Calculated properties

[DFT-r2SCAN] CaIrO4 (calcium iridium oxide) (C2/c): density = 5.834 g/cm³, mean distance to the nearest neighbour = 1.969 Å, lattice constant c = 6.147 Å, mean distance from Ca to its 6 nearest neighbours = 2.359 Å
[DFT-r2SCAN] Ti2BiSb (titanium bismuth antimonide) (P21): density = 8.598 g/cm³, mean distance to the nearest neighbour = 2.821 Å, lattice constant a = 5.481 Å, lattice constant b = 5.480 Å, lattice constant c = 5.486 Å, β of the conventional cell = 91.40 °
[DFT-HSE06] BaCaAl4O8 (barium calcium aluminum oxide) (Pm): density = 4.354 g/cm³, mean distance to the nearest neighbour = 1.965 Å, lattice constant a = 5.632 Å, lattice constant b = 3.829 Å, lattice constant c = 7.452 Å, β of the conventional cell = 101.2 °
[DFT-PBEsol] PdPt2Ge4 (palladium platinum germanide) (P2/m): density = 10.76 g/cm³, mean distance to the nearest neighbour = 2.535 Å, lattice constant a = 6.845 Å, lattice constant b = 3.966 Å, lattice constant c = 9.235 Å, β of the conventional cell = 104.3 °
[DFT-r2SCAN] Ca6Si2SO (C2/m): density = 2.345 g/cm³, mean distance to the nearest neighbour = 2.547 Å, lattice constant a = 12.07 Å, lattice constant b = 6.933 Å, lattice constant c = 7.047 Å, β of the conventional cell = 124.1 °
[DFT-HSE06] Ca5SrSeTe5 (Cm): density = 4.314 g/cm³, mean distance to the nearest neighbour = 3.111 Å, lattice constant a = 7.793 Å, lattice constant b = 13.51 Å, lattice constant c = 7.789 Å, β of the conventional cell = 109.4 °
[DFT-PBEsol] ordered In0.5Al0.5Po (I4/mcm): density = 7.565 g/cm³, mean distance to the nearest neighbour = 2.919 Å, lattice constant a = 8.483 Å, lattice constant c = 6.830 Å, mean distance from In to its 10 nearest neighbours = 3.524 Å
[DFT-r2SCAN] Ba3SrAu6 (Amm2): density = 9.297 g/cm³, mean distance to the nearest neighbour = 3.032 Å, lattice constant a = 4.725 Å, lattice constant b = 4.261 Å, lattice constant c = 29.83 Å, mean distance from Ba to its 7 nearest neighbours = 3.386 Å
[DFT-PBEsol] CoRuAg3Cu3 intermetallic (P2/m): density = 10.30 g/cm³, mean distance to the nearest neighbour = 2.615 Å, lattice constant a = 4.654 Å, lattice constant b = 2.652 Å, lattice constant c = 17.67 Å, β of the conventional cell = 94.99 °
[DFT-r2SCAN] AgRh3Ni4Pt intermetallic (Cm): density = 11.88 g/cm³, mean distance to the nearest neighbour = 2.558 Å, lattice constant a = 11.29 Å, lattice constant b = 3.691 Å, lattice constant c = 7.993 Å, β of the conventional cell = 134.7 °
[DFT-r2SCAN] Ca3SnO (P4/mmm): density = 3.763 g/cm³, mean distance to the nearest neighbour = 2.613 Å, lattice constant a = 4.826 Å, lattice constant c = 4.831 Å, mean distance from Sn to its 12 nearest neighbours = 3.414 Å
[DFT-PBEsol] Cs2AgPbBr6 (cesium silver lead bromide) (I4/m): density = 5.119 g/cm³, mean distance to the nearest neighbour = 2.962 Å, lattice constant a = 7.864 Å, lattice constant c = 11.12 Å, mean distance from Br to its 2 nearest neighbours = 2.781 Å
[DFT-PBEsol] Ti2CoIrRh2 (P2/c): density = 11.31 g/cm³, mean distance to the nearest neighbour = 2.583 Å, lattice constant a = 5.327 Å, lattice constant b = 7.612 Å, lattice constant c = 8.297 Å, β of the conventional cell = 105.2 °
[DFT-PBEsol] In3FeIr4O14 (indium iron iridium oxide) (R-3m) (remark: doubtful): density = 9.453 g/cm³, mean distance from Fe to its 8 nearest neighbours = 2.271 Å
[DFT-r2SCAN] Co2VSiGe (Cmcm): density = 6.792 g/cm³, mean distance to the nearest neighbour = 2.328 Å, lattice constant a = 5.186 Å, lattice constant b = 9.811 Å, lattice constant c = 5.181 Å, mean distance from Si to its 5 nearest neighbours = 2.223 Å
[DFT-HSE06] BaSrCrNbO6 (F-43m) (remark: not the ground state): density = 6.151 g/cm³, mean distance to the nearest neighbour = 2.147 Å, lattice constant a = 7.953 Å, mean distance from Ba to its 12 nearest neighbours = 2.812 Å, mean distance from Sr to its 12 nearest neighbours = 2.812 Å
[DFT-r2SCAN] TaIrRhCo intermetallic (P-1): density = 16.16 g/cm³, mean distance to the nearest neighbour = 2.678 Å, mean distance from Ta to its 12 nearest neighbours = 2.689 Å
[DFT-r2SCAN] Ti6Si2CN2 (C2): density = 4.410 g/cm³, mean distance to the nearest neighbour = 2.150 Å, lattice constant a = 5.512 Å, lattice constant b = 9.973 Å, lattice constant c = 5.568 Å, β of the conventional cell = 109.4 °
[DFT-r2SCAN] PbThI2Br4 (Cc): density = 5.178 g/cm³, mean distance to the nearest neighbour = 2.931 Å, lattice constant a = 7.430 Å, lattice constant b = 12.71 Å, lattice constant c = 13.75 Å, β of the conventional cell = 90.01 °
[DFT-r2SCAN] Ru2PO5 (I41/amd): density = 5.686 g/cm³, mean distance to the nearest neighbour = 1.732 Å, lattice constant a = 5.385 Å, lattice constant c = 12.61 Å, mean distance from Ru to its 6 nearest neighbours = 2.083 Å
[DFT-r2SCAN] SrCd6ZnAg3 intermetallic (Amm2): density = 7.886 g/cm³, mean distance to the nearest neighbour = 2.825 Å, lattice constant a = 4.557 Å, lattice constant b = 7.938 Å, lattice constant c = 13.40 Å, mean distance from Zn to its 8 nearest neighbours = 2.839 Å
[DFT-PBEsol] V4FeS4 (vanadium iron sulfide) (I4/m): density = 5.348 g/cm³, mean distance to the nearest neighbour = 2.292 Å, lattice constant a = 8.767 Å, lattice constant c = 3.133 Å, mean distance from V to its 7 nearest neighbours = 2.409 Å, mean distance from Fe to its 7 nearest neighbours = 2.507 Å
[DFT-r2SCAN] HfZr7Pt2Cu2 intermetallic (Cm): density = 9.405 g/cm³, mean distance to the nearest neighbour = 2.842 Å, lattice constant a = 9.231 Å, lattice constant b = 9.242 Å, lattice constant c = 5.983 Å, β of the conventional cell = 112.6 °
[DFT-r2SCAN] GaAl3Mg2Ge2N8 (Cm): density = 4.209 g/cm³, mean distance to the nearest neighbour = 1.867 Å, lattice constant a = 10.98 Å, lattice constant b = 6.309 Å, lattice constant c = 6.370 Å, β of the conventional cell = 125.3 °
[DFT-r2SCAN] Sr3CaMgIn3 intermetallic (R3m): density = 4.268 g/cm³, mean distance to the nearest neighbour = 3.437 Å, lattice constant a = 5.692 Å, lattice constant c = 27.94 Å, mean distance from Sr to its 8 nearest neighbours = 3.489 Å, mean distance from Ca to its 8 nearest neighbours = 3.490 Å
[r2SCAN+rVV10] CoNiPt2Se8 (cobalt nickel platinum selenide) (P1): density = 8.156 g/cm³, mean distance to the nearest neighbour = 2.406 Å, lattice constant a = 8.052 Å, lattice constant b = 8.112 Å, lattice constant c = 8.851 Å, mean distance from Co to its 6 nearest neighbours = 2.377 Å
[DFT-PBEsol] Ti2Mn3PdCd2 intermetallic (Fmmm) (remark: doubtful): density = 8.316 g/cm³, mean distance to the nearest neighbour = 2.687 Å, lattice constant a = 6.904 Å, lattice constant b = 8.235 Å, lattice constant c = 8.314 Å, mean distance from Mn to its 12 nearest neighbours = 2.771 Å
[DFT-PBEsol] Pb2SrTeSe2 (Imm2): density = 7.077 g/cm³, mean distance to the nearest neighbour = 3.082 Å, lattice constant a = 4.429 Å, lattice constant b = 6.267 Å, lattice constant c = 13.32 Å, mean distance from Te to its 6 nearest neighbours = 3.206 Å
[DFT-r2SCAN] Co4Mn8Si3Ge (P-43m) (remark: doubtful): density = 7.549 g/cm³, mean distance to the nearest neighbour = 2.444 Å, lattice constant a = 5.678 Å, mean distance from Ge to its 8 nearest neighbours = 2.486 Å, mean distance from Si to its 8 nearest neighbours = 2.450 Å
[DFT-PBEsol] Sn2CdPbSeS3 (Cm): density = 6.330 g/cm³, mean distance to the nearest neighbour = 2.791 Å, lattice constant a = 13.40 Å, lattice constant b = 4.073 Å, lattice constant c = 7.145 Å, β of the conventional cell = 100.0 °
[DFT-r2SCAN] HfZrIr3W (R3m): density = 16.73 g/cm³, mean distance to the nearest neighbour = 2.706 Å, lattice constant a = 5.351 Å, lattice constant c = 12.37 Å, mean distance from W to its 6 nearest neighbours = 2.576 Å, mean distance from Ir to its 6 nearest neighbours = 2.642 Å
[DFT-HSE06] Sn2SiSe3S (Cm): density = 4.068 g/cm³, mean distance to the nearest neighbour = 2.346 Å, lattice constant a = 10.10 Å, lattice constant b = 7.814 Å, lattice constant c = 6.273 Å, β of the conventional cell = 118.2 °